Calculated properties

According to r²SCAN, calcium hafnium oxide (Ca2Hf7O16) (R-3) has a density of 8.64 g/cm³, an E_compound − E_competing phases of 3 meV per atom and a cohesive energy of 7.51 eV atom⁻¹. Experimentally, Ca2Hf7O16 (R-3) has a density of 8.346 g/cm³ (powder). At the r²SCAN level, thallium praseodymium manganese telluride (TlPr2MnTe5) (P-1) shows a density of 6.59 g/cm³, an E_compound − E_competing phases of 47 meV per atom and a density of states at the Fermi energy of 0.04 per eV per atom.